First-principles data

- Zr4SnC3 [P63/mmc]: r2SCAN meta-GGA CIE 1976 lightness 76, CIE 1976 a* coordinate 1, CIELAB b* 4, C* (CIELAB color) 4